Zr₁₁ScNb₂Rh₁₀ [Cm, no. 8]
functional: PBEsol
D(E) averaged from about 0.4 eV below to about 0.4 eV above E_F: 0.734 states/eV per atom

TaPd [P4/nmm, no. 129], substitutional W on the Pd site (W_Pd), W doping level: 12.5%
functional: PBEsol
D(E) averaged from about 0.4 eV below to about 0.4 eV above E_F: 0.668 states/eV per atom

γ-Nb4N3 [I4/mmm]
functional: SOGGA
D(E) averaged from about 0.4 eV below to about 0.4 eV above E_F: 0.406 states/eV per atom

Ca₂Mg₃Ag [P6₃/mmc, no. 194], substitutional Pb on the Ag site (Pb_Ag), on 1 of 6 sublattice sites
functional: HSE06
D(E) averaged from about 0.4 eV below to about 0.4 eV above E_F: 0.491 states/eV per atom